[r²SCAN] SrHfRh2 (P4/mmm): 5d-projected electron count per Hf site in the occupied bands = 2.8, barycentre of the filled part of the Hf 5d band referenced to the Fermi energy = -2.97 eV, 4d-projected electron count per Rh site in the occupied bands = 8.5, barycentre of the filled part of the Rh 4d band referenced to the Fermi energy = -2.46 eV
[r²SCAN] tetragonal EuCo2As2 (europium cobalt arsenide) (I4/mmm, tetragonal): absolute value of eQV_zz/h at the cobalt nucleus = 26.4 MHz, maximum cobalt nuclear quadrupole resonance (NQR) frequency = 5.65 MHz, main component Vzz of the EFG tensor at As = 12.3 ×10²¹ V/m², EFG asymmetry parameter η at the As site = 0.00, absolute value of eQV_zz/h at the arsenic nucleus = 92.6 MHz, maximum arsenic nuclear quadrupole resonance (NQR) frequency = 46.3 MHz
[r²SCAN+rVV10] rhombohedral Ba2RhIr intermetallic (R3m, rhombohedral): 5p-projected electron count per Ba site in the occupied bands = 6.0, barycentre of the filled part of the Ba 5p band referenced to the Fermi energy = -13.72 eV, 4d-projected electron count per Rh site in the occupied bands = 8.5, barycentre of the filled part of the Rh 4d band referenced to the Fermi energy = -2.48 eV, 5d-projected electron count per Ir site in the occupied bands = 8.3, barycentre of the filled part of the Ir 5d band referenced to the Fermi energy = -2.40 eV
[r²SCAN] Bi2O2S (P-3m1): bulk modulus B = 106 GPa